Simulation summary

Compound & Symmetry & Functional & Result \\
\hline
rhombohedral KYO2 & R-3m & GW (G0W0 from r2SCAN) & theoretical E_g (direct) 6.51 eV; Z(VBM) 0.77; quasi-particle pole strength at the conduction band bottom 0.85; theoretical SOC-corrected band gap 6.49 eV; theoretical direct band gap with SOC 6.49 eV \\
litharge (lead(II) oxide) & - & r2SCAN+rVV10 & m_e* in the ab plane 0.31 m_e; m_e* along c 0.41 m_e \\
monoclinic Ba4Pt2Bi5 & P2/m & r2SCAN+rVV10 & interband contribution to ε_2 at 0.5 eV 38; interband contribution to ε_2 at 0.75 eV 34; interband contribution to ε_2 at 1 eV 22; interband contribution to ε_2 at 1.25 eV 18; interband contribution to ε_2 at 1.5 eV 18; interband contribution to ε_2 at 2 eV 11 \\
TiCuB & Cmcm & r²SCAN & titanium electric field gradient (V_zz) -1.48 ×10²¹ V/m²; EFG asymmetry parameter η at the Ti site 1; modulus of the titanium nuclear quadrupole coupling e²Qq/h 8.83 MHz; max. NQR freq. (Ti) 1.69 MHz; copper electric field gradient (V_zz) -0.52 ×10²¹ V/m²; EFG asymmetry parameter η at the Cu site 0.88 \\